formula  symmetry  case  functional  result
trigonal GaBP2  P3m1  -  DFT (PBEsol)  min. optical phonon freq. at Γ (imag. as negative) 67.49 cm⁻¹
ordered W0.5Mo0.5O3  -  nanosheet, +1.2% uniaxial strain along the shortest lattice vector  DFT (PBE)  lattice parameter a 3.769 Å; cell parameter along the b axis 3.841 Å; average nearest-neighbor distance 1.790 Å; out-of-plane distance between the outermost atoms 6.392 Å; minimum distance from Mo to its nearest neighbors 1.679 Å; maximum first-shell bond length around molybdenum 2.097 Å